Simulation summary

[PBE0-D3(BJ)] gaseous [MoEt5]2 (remark: a ground state's spin is unsure): d_min(Mo-C), central atom to ligand = 2.117 Å, longest molybdenum-carbon distance from centre to ligand = 2.143 Å, q_IAO of the central Mo = 1.12 e, net atomic charge of the central molybdenum atom by Bader partitioning = 1.63 e, r(M···M) between the two central atoms = 5.056 Å
[ωB97X-D3(BJ)] gaseous MoCpCl(CO)3, name: tricarbonylchloro(cyclopentadienyl)molybdenum: length of the shortest bond between central Mo and ligand C = 1.991 Å, maximum Mo–C distance (central atom to ligand) = 2.377 Å, R_Mo–Cl = 2.476 Å, narrowest C–Mo–C angle = 79 deg, largest ∠C–Mo–C = 110 deg, minimum C-Mo-Cl angle = 76 deg
[ωB97X-D3(BJ)] gaseous Mo(cod)(CO)⁺, doublet, cation of: carbonyl(1,5-cyclooctadiene)molybdenum: length of the shortest bond between central Mo and ligand C = 1.949 Å, maximum Mo–C distance (central atom to ligand) = 2.253 Å, C-Mo-cod angle = 94 degrees
[ωB97X-D3(BJ)] gaseous Mo(EtCp)2⁺, quartet, cation of: bis(ethylcyclopentadienyl)molybdenum: length of the shortest bond between central Mo and ligand C = 2.314 Å, maximum Mo–C distance (central atom to ligand) = 2.340 Å, EtCp-Mo-EtCp angle = 175 degrees
[ωB97X-D3(BJ)] gaseous Mo(CO)4(N2), name: tetracarbonyl(dinitrogen)molybdenum: length of the shortest bond between central Mo and ligand C = 1.926 Å, maximum Mo–C distance (central atom to ligand) = 2.051 Å, centre-to-ligand Mo–N distance = 2.171 Å, narrowest C–Mo–C angle = 88 deg, largest ∠C–Mo–C = 174 deg, minimum C-Mo-N angle = 92 deg
[ωB97X-D3(BJ)] gaseous MoCp(OH)2, name: (cyclopentadienyl)dihydroxomolybdenum (remark: a ground state's spin is unsure): length of the shortest bond between central Mo and ligand C = 2.267 Å, maximum Mo–C distance (central atom to ligand) = 2.314 Å, length of the shortest bond between central Mo and ligand O = 1.890 Å, maximum Mo–O distance (central atom to ligand) = 1.901 Å, min ∠(Cp–Mo–O) = 121 deg, maximum Cp–Mo–O angle = 126 deg
[ωB97X-D3(BJ)] gaseous Mo(C2H4)(CO)4⁻, doublet, anion of: tetracarbonyl(ethylene)molybdenum: length of the shortest bond between central Mo and ligand C = 1.942 Å, maximum Mo–C distance (central atom to ligand) = 2.331 Å, narrowest C–Mo–C angle = 90 deg, largest ∠C–Mo–C = 173 deg, smallest C-Mo-C2H4 angle = 89 degrees, largest C-Mo-C2H4 angle = 170 degrees
[ωB97X-D3(BJ)] gaseous Mo(EtCp)(CO)⁻, triplet, anion of: carbonyl(ethylcyclopentadienyl)molybdenum (remark: a ground state's spin is unsure): length of the shortest bond between central Mo and ligand C = 1.896 Å, maximum Mo–C distance (central atom to ligand) = 2.408 Å, C-Mo-EtCp angle = 125 degrees
[ωB97X-D3(BJ)] gaseous Mo(CO)4(N2)⁻, doublet, anion of: tetracarbonyl(dinitrogen)molybdenum: length of the shortest bond between central Mo and ligand C = 1.927 Å, maximum Mo–C distance (central atom to ligand) = 2.028 Å, centre-to-ligand Mo–N distance = 2.118 Å, narrowest C–Mo–C angle = 88 deg, largest ∠C–Mo–C = 170 deg, minimum C-Mo-N angle = 91 deg
[ωB97X-D3(BJ)] gaseous MoMe3⁺, triplet, cation of: trimethylmolybdenum: length of the shortest bond between central Mo and ligand C = 1.982 Å, maximum Mo–C distance (central atom to ligand) = 2.042 Å, narrowest C–Mo–C angle = 108 deg, largest ∠C–Mo–C = 111 deg
[ωB97X-D3(BJ)] gaseous Mo(CO)3(PMe3)⁻, doublet, anion of: tricarbonyl(trimethylphosphine)molybdenum: length of the shortest bond between central Mo and ligand C = 1.904 Å, maximum Mo–C distance (central atom to ligand) = 2.002 Å, R_Mo–P = 2.415 Å, narrowest C–Mo–C angle = 85 deg, largest ∠C–Mo–C = 93 deg, minimum C-Mo-P angle = 89 deg
[ωB97X-D3(BJ)] gaseous MoCpH(CO)3⁻, doublet, rearranged, anion of: tricarbonyl(cyclopentadienyl)hydridomolybdenum: Mo-C distance (min.) = 1.930 Å
[ωB97X-D3(BJ)] gaseous MoPhCl5⁺, doublet, rearranged, cation of: pentachloro(phenyl)molybdenum: Mo-C distance (min.) = 3.589 Å, Mo-Cl distance (min.) = 2.171 Å
[ωB97X-D3(BJ)] gaseous Mo(CO)5(PH3), name: pentacarbonyl(phosphine)molybdenum: length of the shortest bond between central Mo and ligand C = 2.019 Å, maximum Mo–C distance (central atom to ligand) = 2.049 Å, R_Mo–P = 2.452 Å, narrowest C–Mo–C angle = 90 deg, largest ∠C–Mo–C = 179 deg, minimum C-Mo-P angle = 89 deg
[ωB97X-D3(BJ)] gaseous MoCp2Me⁻, singlet, anion of: bis(cyclopentadienyl)(methyl)molybdenum: length of the shortest bond between central Mo and ligand C = 2.213 Å, maximum Mo–C distance (central atom to ligand) = 2.317 Å, C–Mo–Cp bond angle = 106 deg, ∠Cp–Mo–Cp = 148 deg
[ωB97X-D3(BJ)] gaseous Mo(MeCp)(CO)2⁻, singlet, anion of: dicarbonyl(methylcyclopentadienyl)molybdenum: length of the shortest bond between central Mo and ligand C = 1.909 Å, maximum Mo–C distance (central atom to ligand) = 2.460 Å, ∠C–Mo–C = 88 deg, smallest C-Mo-MeCp angle = 122 degrees, largest C-Mo-MeCp angle = 123 degrees
[ωB97X-D3(BJ)] gaseous Mo(C4H6)(CO)4⁻, doublet, rearranged, anion of: (butadiene)tetracarbonylmolybdenum: Mo-C distance (min.) = 1.941 Å
[ωB97X-D3(BJ)] gaseous Mo(EtCp)2H2⁻, doublet, anion of: bis(ethylcyclopentadienyl)dihydridomolybdenum (remark: the ion is at best metastable): length of the shortest bond between central Mo and ligand C = 2.223 Å, maximum Mo–C distance (central atom to ligand) = 2.690 Å, centre-to-ligand Mo–H distance = 1.700 Å, EtCp-Mo-EtCp angle = 129 degrees, smallest EtCp-Mo-H angle = 109 degrees, largest EtCp-Mo-H angle = 111 degrees
[ωB97X-D3(BJ)] gaseous Mo(CO)4(CNMe)⁻, doublet, anion of: tetracarbonyl(methyl isocyanide)molybdenum: length of the shortest bond between central Mo and ligand C = 1.932 Å, maximum Mo–C distance (central atom to ligand) = 2.050 Å, narrowest C–Mo–C angle = 89 deg, largest ∠C–Mo–C = 175 deg
[ωB97X-D3(BJ)] gaseous Mo(allyl)⁻, quintet, anion of: (allyl)molybdenum (remark: a ground state's spin is unsure): length of the shortest bond between central Mo and ligand C = 2.092 Å, maximum Mo–C distance (central atom to ligand) = 2.168 Å
[ωB97X-D3(BJ)] gaseous MoCp2H2⁺, doublet, cation of: bis(cyclopentadienyl)dihydridomolybdenum: length of the shortest bond between central Mo and ligand C = 2.296 Å, maximum Mo–C distance (central atom to ligand) = 2.302 Å, centre-to-ligand Mo–H distance = 1.658 Å, ∠Cp–Mo–Cp = 152 deg, Cnt–Mo–H angle (Cnt = cyclopentadienyl centroid) = 102 deg, ∠H–Mo–H = 63 deg
[ωB97X-D3(BJ)] gaseous Mo(EtCp)2H, name: bis(ethylcyclopentadienyl)hydridomolybdenum: length of the shortest bond between central Mo and ligand C = 2.220 Å, maximum Mo–C distance (central atom to ligand) = 2.359 Å, centre-to-ligand Mo–H distance = 1.676 Å, EtCp-Mo-EtCp angle = 160 degrees, EtCp-Mo-H angle = 100 degrees
[ωB97X-D3(BJ)] gaseous Mo(iPrCp)H⁺, quartet, cation of: hydrido(isopropylcyclopentadienyl)molybdenum (remark: a ground state's spin is unsure): length of the shortest bond between central Mo and ligand C = 2.225 Å, maximum Mo–C distance (central atom to ligand) = 2.351 Å, centre-to-ligand Mo–H distance = 1.724 Å, H-Mo-iPrCp angle = 123 degrees
[ωB97X-D3(BJ)] gaseous Mo(iPr)Cl5⁺, doublet, rearranged, cation of: pentachloro(isopropyl)molybdenum: Mo-C distance (min.) = 3.734 Å, Mo-Cl distance (min.) = 2.172 Å
[ωB97X-D3(BJ)] gaseous Mo(C4H6)(CO)2⁺, doublet, cation of: (butadiene)dicarbonylmolybdenum (remark: a ground state's spin is unsure): length of the shortest bond between central Mo and ligand C = 1.981 Å, maximum Mo–C distance (central atom to ligand) = 2.274 Å, ∠C–Mo–C = 93 deg, smallest C-Mo-C4H6 angle = 97 degrees, largest C-Mo-C4H6 angle = 130 degrees
[ωB97X-D3(BJ)] gaseous Mo(CO)4(N2)⁺, doublet, cation of: tetracarbonyl(dinitrogen)molybdenum: length of the shortest bond between central Mo and ligand C = 1.994 Å, maximum Mo–C distance (central atom to ligand) = 2.110 Å, centre-to-ligand Mo–N distance = 2.220 Å, narrowest C–Mo–C angle = 84 deg, largest ∠C–Mo–C = 179 deg, minimum C-Mo-N angle = 88 deg
[PBE0-D3(BJ)] gaseous Mo(CO)5(PMe3): d_min(Mo-C), central atom to ligand = 2.009 Å, longest molybdenum-carbon distance from centre to ligand = 2.036 Å, Mo-P bond length (central atom to ligand) = 2.499 Å, q_IAO of the central Mo = 0.14 e, net atomic charge of the central molybdenum atom by Bader partitioning = 1.24 e
[ωB97X-D3(BJ)] gaseous Mo(CO)4(NH3)⁻, doublet, anion of: amminetetracarbonylmolybdenum: length of the shortest bond between central Mo and ligand C = 1.920 Å, maximum Mo–C distance (central atom to ligand) = 2.024 Å, R_Mo–N = 2.358 Å, narrowest C–Mo–C angle = 88 deg, largest ∠C–Mo–C = 168 deg, minimum C-Mo-N angle = 89 deg
[ωB97X-D3(BJ)] gaseous Mo(EtCp)2H2⁺, doublet, cation of: bis(ethylcyclopentadienyl)dihydridomolybdenum: length of the shortest bond between central Mo and ligand C = 2.291 Å, maximum Mo–C distance (central atom to ligand) = 2.322 Å, centre-to-ligand Mo–H distance = 1.659 Å, EtCp-Mo-EtCp angle = 152 degrees, EtCp-Mo-H angle = 102 degrees, ∠H–Mo–H = 64 deg
[ωB97X-D3(BJ)] gaseous Mo(PhEt)2, name: bis(ethylbenzene)molybdenum: length of the shortest bond between central Mo and ligand C = 2.257 Å, maximum Mo–C distance (central atom to ligand) = 2.264 Å, PhEt-Mo-PhEt angle = 180 degrees